First-principles data

Q: What does r2SCAN+U+rVV10 give for Rb2LiCrBr6 (P-3m1)?
A: The mean atoms-in-molecules (AIM) basin volume for Rb is 29.1 Å^3, the mean atoms-in-molecules (AIM) basin volume for Li is 3.6 Å^3, the mean atoms-in-molecules (AIM) basin volume for Cr is 10.1 Å^3 and the mean atoms-in-molecules (AIM) basin volume for Br is 36.3 Å^3.